Simulation summary

Task: estimate the DFT (r2SCAN) result for NdCo2P2 (#139) (remark: 4f moments left out; the magnetic order is undecided).
Answer: magnetic moment per atom 0.35 μ_B/atom

Q: What does r2SCAN+rVV10 give for RbPaF6 (#67)?
A: The magnetic moment per atom is 0.00 μ_B/atom.

Q: What does DFT (r2SCAN) give for BaCa2MgSi2O8 (#147)?
A: The magnetic moment per atom is 0.00 μ_B/atom.

Task: estimate the DFT (r2SCAN) result for mullite-type PbAlO(BO3).
Answer: magnetic moment per atom 0.00 μ_B/atom

Task: estimate the DFT (r2SCAN) result for La3GaN (#221).
Answer: magnetic moment per atom 0.00 μ_B/atom

Task: estimate the DFT (r2SCAN) result for orthorhombic neodymium ferrite (remark: 4f moments left out).
Answer: magnetic moment per atom 0.00 μ_B/atom

Q: What does DFT-PBEsol give for Ni7PdSi8 (P-1)?
A: The magnetic moment per atom is 0.00 μ_B/atom.

Task: estimate the r2SCAN+rVV10 result for ZrCoP (Pnma).
Answer: magnetic moment per atom 0.00 μ_B/atom

Task: estimate the PBE0 result for Sr7Mg16PdO24 (Fmm2).
Answer: magnetic moment per atom 0.00 μ_B/atom

Q: What does r2SCAN+rVV10 give for Ag2MoBr6 (#148)?
A: The magnetic moment per atom is 0.22 μ_B/atom.

Q: What does r2SCANh give for HgTeO3 (P-1)?
A: The magnetic moment per atom is 0.00 μ_B/atom.

Q: What does r2SCAN+rVV10 give for SiB3 (triboron silicide) (#74)?
A: The magnetic moment per atom is 0.00 μ_B/atom.